Computed values

HSE06-D3(BJ)//r2SCAN+rVV10 predicts that the reaction O-H* + SiMe(OMe)3 → O-SiMe(OMe)2* + MeOH (first ligand exchange) on α-cristobalite SiO$_2$(101) with 4.9 Q3 silanols (single Si-OH) per nm² (surface cell area 1.63 nm²) (remark: r2SCAN+rVV10 missed its lab check on barriers; a higher saddle may lie on the way) has an activation barrier (from the adsorbed state) of 1.24 eV, a transition-state energy (relative to the separated reactants) of 0.13 eV and a reverse barrier (from the adsorbed products) of 1.29 eV.
r2SCAN predicts that fluorine incorporated in place of oxygen in a low-density amorphous InGaZnO$_4$ network (mass density 4.75 g/cm³) (charge +1, as a fluoride ion, with F bonded to Ga at 1.95 Å, Ga at 1.95 Å, Zn at 2.27 Å) (remark: a learned potential made the glass) has a highest harmonic wavenumber of the defect's atoms, with the host held of 407 cm-1 and a Bader charge of that F of -0.78 e.
rev-vdW-DF2//r2SCAN+rVV10 gives the reaction I* + H* → HI(g) (recombinative desorption) at neighbouring atoms of two dimers in one row (Si-I and Si-H) on otherwise clean Si(001)-2×1 (2.36 nm² cell) (remark: not checked against measurements; a bare dimer is flat rather than buckled in some state; the reference surface relaxed to a lower form) a reaction energy (to the separated products) of 2.44 eV.
transition-state theory on r2SCAN+rVV10 predicts that HfI4 adsorbed on a full inhibitor layer of trimethoxy(propyl)silane (bound by Si(nPr)(OMe)3 → SiC6H15O3* + ½ H2; 1.9 per nm²) on bare Ru(0001) (1.57 nm² cell) (remark: not checked against measurements; with estimated vibrations) has a Arrhenius activation energy of molecular desorption (250 °C) of 0.57 eV, a log10 of the prefactor of molecular desorption in s⁻¹ (250 °C) of 17.8, a log10 of the rate constant of molecular desorption in s⁻¹ (150 °C) of 11.0 and a log10 of the rate constant of molecular desorption in s⁻¹ (250 °C) of 12.3.
ωB97M-V/SMD//B3LYP-D4 with 12 explicit outer waters plus a DLPNO-CCSD(T) correction found without them gives the complex formation equilibrium C$_3$H$_4$N$_2$ + [Zn(H$_2$O)$_6$]²⁺ ⇌ [Zn(C$_3$H$_4$N$_2$)(H$_2$O)$_5$]²⁺ + H$_2$O in aqueous medium (ligand, in any protonation state: pyrazole) (remark: the same calculation in ωB97M-V/SMD missed its lab check; the method's mean absolute error on like measurements is 2.3 log units) a log10 of the binding constant at 25 °C of 3.7.
transition-state theory on rev-vdW-DF2//r2SCAN+rVV10 predicts that the reaction O-[C3H9Si]* + MoCl5 → O-MoCl4* + [C3H9Si]Cl at a full inhibitor layer of (dimethylamino)trimethylsilane (bound by SiMe3(NMe2) + H* → SiC3H9* + C2H7N; 2.5 per nm²) on amorphous HfO2 with 6.7 OH per nm² (1.19 nm² cell, gas at 10 Pa) (remark: not checked against measurements; an unconfirmed saddle; one patch of a glass that a learned potential made; other bonds change too; with estimated vibrations) has a log10 of the rate constant of the reaction from the adsorbed state in s⁻¹ (400 °C) of 0.0.
r2SCAN+rVV10 on rescaled rev-vdW-DF2 geometries gives the Si-terminated IrSi(011) surface with one Si atom at 2.7 Å depth replaced by F (indexed with b < a < c) (remark: the same calculation in rev-vdW-DF2 missed its lab check on pure metals) a substitution energy (F taken from gaseous HF minus ½ H2, Si returned to solid Si) of 5.02 eV and a segregation energy (from the like site 4.5 Å deep, negative if this site is favored) of 0.59 eV.
PBEsol predicts that the band of the Si-F stretch of F bonded to Si (the lower in wavenumber of 2 such; 4 modes per cell) on amorphous Si3N4 with 4.3 F and 4.3 NH per nm² (1.2 nm² supercell) (remark: such values missed their lab check in r2SCAN+rVV10; one small patch, and a learned potential made the glass; less sure, as it couples to atoms that were held) has a harmonic wavenumber (intensity-weighted mean) of 846 cm-1.
scalar-relativistic PBE0 gives a neutral Mg atom interacting with a second neutral Mg atom in vacuum (energies in the center-of-mass system, collision at zero impact parameter, lowest state found) (remark: not checked against measurements) a distance of closest approach (at 1 eV) of 2.407 Å, a distance of closest approach (at 3 eV) of 2.035 Å, a distance of closest approach (at 10 eV) of 1.491 Å, a distance of closest approach (at 30 eV) of 1.083 Å, a distance of closest approach (at 100 eV) of 0.796 Å and a distance of closest approach (at 300 eV) of 0.572 Å.
r2SCAN+rVV10 predicts that the clean Rh(111) surface after uptake of 1.3 H atoms/nm² (surface unit cell of 0.75 nm²) (remark: its electronic state is in doubt; r2SCAN+rVV10's magnetism here may be an artefact) has a mean Bader charge before the modification (surface Rh bonded to 1 H of the added atoms) of -0.05 e, a mean Bader charge after the modification (surface Rh bonded to 1 H of the added atoms) of 0.01 e, a mean length of the intact back bonds to Rh before the modification (surface Rh bonded to 1 H of the added atoms) of 2.668 Å and a mean length of the intact back bonds to Rh after the modification (surface Rh bonded to 1 H of the added atoms) of 2.683 Å.
RPBE on rescaled rev-vdW-DF2 geometries gives the (110) face of molybdenum with one fluorine atom incorporated substitutionally in its first atomic layer (F displaced from the lattice site after relaxation) (remark: the same calculation in rev-vdW-DF2 missed its lab check on pure metals; metastable, as the impurity lies lower away from the site) a substitution energy (F taken from gaseous HF minus ½ H2, Mo returned to solid Mo) of 0.04 eV and a segregation energy (from the like site 4.4 Å deep, negative if this site is favored) of -4.00 eV.
transition-state theory on optB88-vdW//r2SCAN+rVV10 predicts that the reaction BuSH → SBu* + H* (by S-H scission; BuSH = butanethiol) on bare (001) face of TiSi$_2$ in the C54 structure (Strukturbericht notation) (1.57 nm² slab cell, gas phase at 10 Pa) (remark: r2SCAN+rVV10 missed its lab check on sticking probabilities; assumes that the H is carried off; the slab has a lower form) has a log10 of the net rate per site in s⁻¹, ignoring competing reactions (150 °C) of 4.4, a log10 of the net rate per site in s⁻¹, ignoring competing reactions (250 °C) of 4.4, a log10 of the net rate per site in s⁻¹, ignoring competing reactions (350 °C) of 4.3 and a log10 of the net rate per site in s⁻¹, ignoring competing reactions (450 °C) of 4.3.
PBEsol predicts that the Σ49 (853)[-111] symmetric tilt grain boundary in fcc Cu (remark: not checked against measurements) has a work of separation of 2.89 J/m².
HSE06 on r2SCAN geometries gives a Zn atom (bonded to 4 O at 1.94 to 2.03 Å) in a-In–Ga–Zn–O with cation ratio In:Ga:Zn = 1:3:6 (sample 3, generated by quenching, no defect introduced) (remark: such values missed their lab check; a learned potential made the glass) a quadrupole coupling C_Q of ⁶⁷Zn of 14.6 MHz.
r2SCAN on r2SCAN+rVV10 geometries predicts that intact adsorbed CH2 on α-Al$_2$O$_3$ (0001) (hydroxylated, bridging OH: 15.3 nm⁻²) (adsorbate coverage of 0.73 per nm²) (remark: at best metastable, as a reacted form is lower) has a shift of the vacuum level by the adsorbate (relative to the adsorbate-free surface) of 0.43 eV.
r2SCAN+rVV10 predicts that O$_2$ on the (111) face of fluorinated bixbyite Y$_2$O$_3$ with 3.1 bridging F/nm² (undissociated, 0.52 molecules/nm²) (remark: not checked against measurements) has an adsorption energy (negative if bound) of -0.27 eV.
rev-vdW-DF2//r2SCAN+rVV10 predicts that the reaction OH* + BuPO3H2 → O2P(OH)Bu* + H2O (BuPO3H2 = butylphosphonic acid) on amorphous MoO$_3$ surface bearing 4.1 OH groups per square nanometer, a model of the native oxide on Mo metal (1.46 nm² surface unit cell) (remark: not checked against measurements; one patch of a glass that a learned potential made; the path is probably at a poor site) has a reaction energy (from the separated reactants to the adsorbed products) of -1.25 eV, a reaction energy (from the separated reactants to the separated products) of -0.18 eV and a desorption energy of the gaseous product of 1.07 eV.
transition-state theory on r2SCAN+rVV10 gives a single Ir adatom at an A-type step on Ir(111) with 50% W in the edge row, at every other site (remark: this method missed its lab check on barriers; the added element's arrangement is assumed) a rate per path of hopping along the step's foot (25 °C) of 2.4e-14 s⁻¹, a rate per path of hopping along the step's foot (100 °C) of 4.5e-09 s⁻¹, a rate per path of hopping along the step's foot (250 °C) of 0.0047 s⁻¹ and a rate per path of hopping along the step's foot (400 °C) of 10 s⁻¹.
r2SCAN+rVV10 predicts that wurtzite Al$_{0.67}$Sc$_{0.33}$N alloyed with Mg at 8.33% of the metal sites and O at 8.33% of the non-metal sites (zero stress, single Al$_{28}$Sc$_{16}$Mg$_4$N$_{44}$O$_4$ SQS, homogeneous polarization switching via the nonpolar h-BN-like phase) has a volume per cation site (at the transition state) of 22.32 Å³, a c/a ratio (at the transition state) of 1.298 and a calculated band gap (at the transition state) of 2.29 eV.
r2SCAN gives Cl on O's site in amorphous In-Ga-Zn oxide (In:Ga:Zn = 3:2:1) (at an O site originally bonded to Ga at 1.82 Å, Zn at 1.88 Å, In at 2.14 Å) (remark: a learned potential made the glass; not checked against measurements; one site in one model) a reaction energy of filling the O vacancy (negative if favourable) (from ½Cl2, charge 0 when empty and +1 when filled, Fermi level at the conduction band minimum) of -1.78 eV and a reaction energy of filling the O vacancy (negative if favourable) (from ½Cl2, charge +2 when empty and +1 when filled, Fermi level at the conduction band minimum) of -1.38 eV.